Within GGA-PBEsol, PtNi2 (P2/m) (+1.5% biaxial strain in the (001) plane) is found to have a longest Ni bond length in the first coordination shell of 2.743 Å and a (001) out-of-plane strain of -1.053 %.
NiSi (Pmmn) (at p = 8 GPa) was studied in GGA-PBE, where its longest Ni bond length in the first coordination shell equals 2.636 Å and its change in cell volume equals -4.283 %.
PdNiGe2 (P2_1/m) (biaxial ε∥ = +0.5%, (001) plane) was studied in GGA-PBE, where its longest Ni bond length in the first coordination shell equals 2.927 Å and its (001) out-of-plane strain equals -0.605 %.
PbNiCl4 (C2/m) (biaxial ε∥ = -1.5%, (100) plane) was studied in rev-vdW-DF2, where its longest Ni bond length in the first coordination shell equals 2.439 Å and its (100) out-of-plane strain equals 1.763 %.